* monoclinic MgHfZr4N6 [C2/m, no. 12]: DFT (r2SCAN) bulk modulus 248 GPa
* tetragonal nickel monosilicide [I4/mmm, no. 139]: DFT (r2SCAN) crystal density 4.58 g/cm³, E_coh 4.73 eV per atom, electronic density of states at the Fermi level N(EF) 0.422 per eV per atom; vs experiment: NiSi (B31 (MnP type), Pnma): density = 5.86 g/cm³
* orthorhombic Rb2BeSe2 [Ibam, no. 72], (010) surface plane: r2SCAN+rVV10 surface energy γ 0.24 J m-2
* ZnSnBi2 [I-42d]: r2SCAN+rVV10 crystal density 7.34 g/cm³, E_coh 2.48 eV per atom, electronic density of states at the Fermi level N(EF) 0.053 per eV per atom